Compound	Case	Method	Remark	r<sub>min</sub>(Mo–N) across the interface [angstrom]	r<sub>min</sub>(Mo–Ti) across the interface [angstrom]	r<sub>min</sub>(Si–N) across the interface [angstrom]	r<sub>min</sub>(Si–Ti) across the interface [angstrom]
the coincidence interface of tetragonal MoSi2(110) with Ti-terminated TiN(111)	matched at 4:9 surface cells, rotated by 0.1°, TiN strained by 0.9% and 0.6%	r²SCAN	an idealized interface	3.60	2.52	3.49	2.47